formula & system & functional & remark & result \\
\hline
In dangling-bond defect (two In–P back bonds, one In–O) in the interfacial region of HfO2 on In-terminated InP(001) & 1.0 Å inside InP from interface 2, where its bottom cation-terminated (001) surface meets HfO2 & DFT-r2SCAN & one site in one model; one charge is only metastable; the carrier is trapped on other atoms nearby; the same calculation in HSE06 failed its lab check on Si and SiC & ε(+1/-1) − E_VBM, InP 1.54 eV \\
In vacancy near the Al2O3/InP(001) interface with In termination & site 1.2 Å inside InP from interface 1, where the upper (001) face of InP, terminated by cations, meets Al2O3, with 2 O and 2 P nearest neighbours & TASK & one site in one model; a metastable level in HSE06; the defect moves or rebonds away from this site; includes a wider rearrangement of the stack; not converged with the cell's size; the same calculation in HSE06 missed its lab check & ε(+1/0) − E_VBM, InP 1.09 eV \\